Computed values

[DFT-r2SCAN] LiLa2RuO6 (lithium lanthanum ruthenium oxide) (P21/c, monoclinic), uniaxial strain ε = -2% along [100]: longest Ru–X distance (X = first-shell neighbor) = 1.959 Å, average transverse strain = 0.772 %
[DFT-r2SCAN] MoRu6Co (Cmm2), -1.6% uniaxial strain along [010]: longest Ru–X distance (X = first-shell neighbor) = 2.786 Å, average transverse strain = 0.438 %
[DFT-r2SCAN] Ru7Al3 intermetallic (C2/m, monoclinic), 2 GPa: longest Ru–X distance (X = first-shell neighbor) = 3.098 Å, ΔV/V_0 = -0.770 %
[DFT-r2SCAN] RuPd3Ge4 (ruthenium palladium germanide) (Pm, monoclinic), (001)-plane biaxial strain: +2%: longest Ru–X distance (X = first-shell neighbor) = 2.585 Å, out-of-plane strain ε_⊥ for the (001) orientation = -1.935 %
[DFT-r2SCAN] Ru2CuAl6 (C2/c), -1.5% uniaxial strain along [010]: longest Ru–X distance (X = first-shell neighbor) = 2.531 Å, average transverse strain = 0.602 %
[DFT-r2SCAN] RuCo4Al5 (Cmmm): longest Ru–X distance (X = first-shell neighbor) = 2.516 Å
[DFT-r2SCAN] Ru4Rh2NiAl7 (C2/m), at 12 GPa: longest Ru–X distance (X = first-shell neighbor) = 2.943 Å, ΔV/V_0 = -4.914 %
[DFT-r2SCAN] NiCu3Ru5 intermetallic (Imm2, orthorhombic), (001)-plane biaxial strain: +0.5%: longest Ru–X distance (X = first-shell neighbor) = 2.694 Å, out-of-plane strain ε_⊥ for the (001) orientation = -0.424 %
[DFT-r2SCAN] Ru4NiCu3Al8 intermetallic (Amm2, orthorhombic): longest Ru–X distance (X = first-shell neighbor) = 3.055 Å